DFT results

* YSc2In2N5 in Cm, monoclinic, under biaxial strain of +3% in the (001) plane: HSE06 calculated direct band gap 2.375 eV
* ZrGeSiN4 in Imma, orthorhombic: M05 calculated direct band gap 2.517 eV
* ScInAl2N4 in C2/m: r2SCAN lattice parameter a 10.22 Å, lattice constant b 3.063 Å, unit-cell edge length c 5.260 Å, D_calc 5.524 g/cc, nearest-neighbor distance averaged over all atoms 2.110 Å, β (conventional cell) 99.81 deg
* Be3ZnS3Te in R3m, rhombohedral: PBEsol (remark: without LO-TO splitting) maximum zone-center phonon frequency (no LO-TO splitting) 606 1/cm
* niggliite (PtSn), (11-20) plane strained biaxially by +1.6%, remaining dimensions unchanged: WC density of states N(E) averaged over approximately EF ± 0.2 eV 0.403 states/eV per atom, average band velocity magnitude at EF 9.101 10⁵ m/s, elastic strain energy 10.36 meV/atom, mean in-plane stress (negative in compression) 4.855 GPa
* cubic indium mononitride: LAK (remark: doubtful: so small a gap may close between the k-points) calculated Eg 0.06 eV; vs expt.: band gap 0.61 eV (zincblende, direct)
* MgPb5ZnTe7 in R3m, rhombohedral: r2SCAN D_calc 5.793 g/cc, nearest-neighbor distance averaged over all atoms 2.925 Å, lattice parameter a 4.483 Å, unit-cell edge length c 99.76 Å, average nearest-neighbor distance at the 4-coordinate Pb site 3.184 Å
* NbMo7 in Im-3m, cubic: MACE-MPA-0 (machine-learned potential) frequency of the lowest Γ-point optical mode (negative values denote imaginary frequencies) 151.8 1/cm
* LiNaNb2Se6 in Pmm2, orthorhombic: r2SCAN frequency of the lowest Γ-point optical mode (negative values denote imaginary frequencies) -69.47 1/cm
* V2TaNbC4 in P2/m, monoclinic: OFR2 density of states N(E) averaged over approximately EF ± 0.2 eV 0.425 states/eV per atom
* TaSi in I4_1md, tetragonal: PBEsol density of states N(E) averaged over approximately EF ± 0.2 eV 0.822 states/eV per atom, average band velocity magnitude at EF 2.440 10⁵ m/s
* CaBiS3 in C2/m, monoclinic: PBEsol directional harmonic mean hole mass ⟨1/mh*⟩⁻¹ 0.381 mₑ
* NbNi3 in Pmmn, orthorhombic, under biaxial strain of -1.6% in the (010) plane: r2SCAN (remark: without LO-TO splitting) maximum zone-center phonon frequency (no LO-TO splitting) 284 1/cm
* GaAlBSb3 in C222_1, orthorhombic: TASK directional harmonic mean hole mass ⟨1/mh*⟩⁻¹ 0.163 mₑ
* Al2TeSe4 in I4/m, tetragonal: PET-MAD-S 1.6 (machine-learned potential) formation energy per atom -0.73 eV/atom
* Sn2S2SeTe in P3m1, +1% uniaxial strain along [1-100], other dimensions held: rVV10 density of states N(E) averaged over approximately EF ± 0.2 eV 0.272 states/eV per atom, elastic strain energy 0.574 meV/atom, uniaxial stress (tension positive) 0.766 GPa